Simulation summary

Within r²SCAN + transition-state theory with a kT/h prefactor, a Si dangling bond (backed by three Si, a centre of the Pb family) near the interface of Si(001)/SiO₂ interface, model 3 (0.9 Å into the Si from interface 1, total charge 0, reaction: Si-H + NH3 → Si-NH2 + H2) (remark: one path at one site in one model; not checked against measurements) is found to have a base-10 logarithm of the zero-point-corrected forward rate in s⁻¹ at 125 °C of -3.0, a base-10 logarithm of the zero-point-corrected forward rate in s⁻¹ at 400 °C of 3.8, a log10(k_rev/s⁻¹) with zero-point energy correction at 125 °C of -2.6 and a log10(k_rev/s⁻¹) with zero-point energy correction at 400 °C of 4.0. Within r²SCAN + transition-state theory with a kT/h prefactor, a regular Si-N bond near the interface of Si3N4 on Si(001) (0.5 Å into the Si from interface 1, total charge 0, reaction: among the atoms of Si-N + HF, a step that breaks F-H and forms Si-F and N-H) (remark: one path at one site in one model; a more direct path may be much lower; not checked against measurements) is found to have a base-10 logarithm of the zero-point-corrected forward rate in s⁻¹ at 125 °C of 6.4, a base-10 logarithm of the zero-point-corrected forward rate in s⁻¹ at 400 °C of 9.3, a log10(k_rev/s⁻¹) with zero-point energy correction at 125 °C of 5.3 and a log10(k_rev/s⁻¹) with zero-point energy correction at 400 °C of 8.6. Within LC-ωPBE + transition-state theory with a kT/h prefactor, a Si dangling bond (backed by two Si and one Ge, a model of the Pb1 centre) near the interface of SiO₂/Si₀.₇₅Ge₀.₂₅(001) strained to Si (1.0 Å into the Si0.75Ge0.25 from interface 1, total charge 0, reaction: Si• + H2S → Si-SH + H) (remark: one path at one site in one model; the bonds that change differ from those named; an end point may not be fully relaxed; not checked against measurements) is found to have a base-10 logarithm of the zero-point-corrected forward rate in s⁻¹ at 125 °C of -6.2, a base-10 logarithm of the zero-point-corrected forward rate in s⁻¹ at 400 °C of 1.8, a log10(k_rev/s⁻¹) with zero-point energy correction at 125 °C of 9.6 and a log10(k_rev/s⁻¹) with zero-point energy correction at 400 °C of 11.2. a near-interface dangling-bond defect on a C atom bonded to three Si atoms, in SiO₂ on the polar (0001)/(000-1) surfaces of 4H-SiC (0.8 Å into the 4H-SiC from interface 2, the C face, (000-1), of 4H-SiC against SiO2, total charge 0, reaction: C-H → bare C + H on a nearby anion) was studied in r²SCAN + transition-state theory with a kT/h prefactor (remark: one path at one site in one model; the same calculation in HSE06 missed its lab check), where its base-10 logarithm of the zero-point-corrected forward rate in s⁻¹ at 125 °C equals -20.1 and its base-10 logarithm of the zero-point-corrected forward rate in s⁻¹ at 400 °C equals -6.4. Within r²SCAN + transition-state theory with a kT/h prefactor, a regular Si-Ge bond near the interface of SiO2 on Ge(001) (0.2 Å into the amorphous SiO2 from interface 2, total charge +1, reaction: Si-H-Ge → Si-Ge + H on a nearby anion) (remark: one path at one site in one model; an end point may not be fully relaxed; more than one step, with one saddle converged; not checked against measurements) is found to have a base-10 logarithm of the zero-point-corrected forward rate in s⁻¹ at 125 °C of 0.1 and a base-10 logarithm of the zero-point-corrected forward rate in s⁻¹ at 400 °C of 5.6. a regular Si–O bond near the m-HfO₂(001)/a-SiO₂ interface (0.6 Å into the amorphous SiO2 from interface 2, total charge 0, reaction: Si-O + H2 → Si-H + H-O) was studied in RPBE + transition-state theory with a kT/h prefactor (remark: one path at one site in one model; the bonds that change differ from those named; not checked against measurements), where its base-10 logarithm of the zero-point-corrected forward rate in s⁻¹ at 125 °C equals -26.0, its base-10 logarithm of the zero-point-corrected forward rate in s⁻¹ at 400 °C equals -9.9, its log10(k_rev/s⁻¹) with zero-point energy correction at 125 °C equals 3.4 and its log10(k_rev/s⁻¹) with zero-point energy correction at 400 °C equals 7.5.